Simulation summary

LAK on r2SCAN geometries predicts that an O atom (of a hydroxyl; neighbours Zn at 2.03 Å (which has 4 O), Zn at 2.08 Å (4 O), Zn at 2.10 Å (4 O); H at 0.966 Å; 0.97 Å from the defect) at interstitial H (charge +1; as a hydroxyl; nearest metals Zn at 2.7 Å, Zn at 2.7 Å, Zn at 2.7 Å, Zn at 3.5 Å and In at 3.8 Å) in amorphous InGaZnO4 of low density (5.24 g/cm³) (remark: such values missed their lab check; a learned potential made the glass) has a ¹⁷O NMR quadrupolar coupling parameter C_Q of -6.44 MHz and an asymmetry parameter of the nuclear quadrupole interaction of 0.17.